DFT results

When ZrVC (C2/m, no. 12) is calculated with HSE06, the average volume per atom is 13.7 Å³/atom. When SiGe3 (R3m) (-3% biaxial strain in the (0001) plane) is calculated with PBEsol, the ΔE vs. the undeformed cell is 23.99 meV atom⁻¹ and the average in-plane stress (tensile positive) is -6.122 GPa. We ran PBEsol on KAg3ZrSe4 (P-43m) (remark: without LO-TO splitting) and found that its top zone-centre optical mode is 289 1/cm. When CsCaP (P4/nmm, no. 129) (+0.5% biaxial strain in the (001) plane) is calculated with r²SCAN, the ΔE vs. the undeformed cell is 0.250 meV atom⁻¹ and the average in-plane stress (tensile positive) is 0.228 GPa. When In2Ga3P3Se3 (Pmm2, no. 25) is calculated with SCAN (remark: doubtful: it includes the strain energy of another functional's geometry), the E_f is -0.51 eV atom⁻¹. When TiNb2Mo3 (Amm2) is calculated with HSE06, the average volume per atom is 16.3 Å³/atom. We ran PET-OMat-S (machine-learned potential) on Y3SbTe2 (P-3m1, no. 164) and found that its lowest zone-center optical phonon frequency (negative if imaginary) is 75.12 1/cm. When NiAsS (Pmn21) is calculated with r²SCAN, the unit-cell edge length a is 3.557 Å, the b-axis lattice constant is 4.686 Å, the c lattice constant is 5.641 Å, the D_calc is 5.852 g/cm^3 and the average nearest-neighbour interatomic distance is 2.302 Å. In experiments on NiAsS (phase not stated), the density is 5.9 g/cm³. We ran r2SCAN+rVV10 on SnAs4Se7 (P-3m1, no. 164) and found that its lowest zone-center optical phonon frequency (negative if imaginary) is -40.98 1/cm. We ran HSE06 on HfIrPtAu (Pmmm, no. 47) and found that its near-Fermi-level density of states (DOS, window half-width ≈ 0.2 eV) is 0.080 states/eV per atom, its shear modulus (VRH average) is 111.3 GPa, its E_VRH is 289.0 GPa, its VRH Poisson's ratio is 0.298, its polycrystalline longitudinal elastic wave velocity vl is 4.458 km s⁻¹ and its transverse elastic wave velocity in the polycrystal is 2.389 km s⁻¹. We ran HSE06 on ScPt6In (P4/mmm) and found that its average volume per atom is 15.9 Å³/atom. When ordered In0.6Ga0.4As0.8P0.2 (Cm, no. 8) is calculated with HSE06, the average volume per atom is 25.6 Å³/atom. When Zn2Sc6O (Fm-3m, no. 225) is calculated with r²SCAN, the lowest zone-center optical phonon frequency (negative if imaginary) is -68.54 1/cm. When Hf2Sn (I4/mcm, no. 140) is calculated with PBEsol, the near-Fermi-level density of states (DOS, window half-width ≈ 0.2 eV) is 0.401 states/eV per atom, the shear modulus (VRH average) is 65.48 GPa, the E_VRH is 166.8 GPa, the elastic constant C11 is 196.2 GPa, the elastic constant C12 is 92.46 GPa and the elastic constant C13 is 73.36 GPa. When GeTe2 (P21/c, no. 14) is calculated with HSE12, the calculated electronic band gap is 0.77 eV. Experimentally, GeTe2 (phase not stated) has an optical gap of 0.82 eV (film, annealed at 100 °C, partly crystallised, Tauc plot). We ran r2SCAN+D3(BJ) on chalcopyrite CuAlS2 (+3% uniaxial strain along [001]) and found that its ΔE vs. the undeformed cell is 3.424 meV atom⁻¹ and its uniaxial tensile stress (negative in compression) is 2.095 GPa. We ran r²SCAN on MnPtF6 (R-3, no. 148) (+1% uniaxial strain along [11-20]) and found that its net spin moment is 0.00 μB/atom. We ran MACE-MPA-0 (machine-learned potential) on L12 FePd3 (at 2.5 GPa) and found that its average volume per atom is 14.6 Å³/atom. We ran PBEsol on IrAg2CuAl4 (P3m1, no. 156) (+0.8% uniaxial strain along [11-20]) and found that its lowest zone-center optical phonon frequency (negative if imaginary) is 38.74 1/cm. We ran HSE06 on K2ZnGeCl6 (R3) and found that its calculated minimum direct band gap is 4.893 eV. We ran LDA on Zr2PdAl3 (R-3m, no. 166) (+3% uniaxial strain along [1-100]) and found that its near-Fermi-level density of states (DOS, window half-width ≈ 0.2 eV) is 1.002 states/eV per atom. We ran HSE06+D3 on ordered In0.25Ga0.75Te0.75Se0.25 (P3m1, no. 156) (+1.5% biaxial strain in the (0001) plane, other dimensions held) (remark: without LO-TO splitting) and found that its top zone-centre optical mode is 284 1/cm. When AgCd2GaSe4 (I-42m) is calculated with r²SCAN (remark: without LO-TO splitting), the top zone-centre optical mode is 236 1/cm. We ran GFN1-xTB (tight binding) on Ge5Si3 (Cm) and found that its calculated minimum direct band gap is 0.658 eV.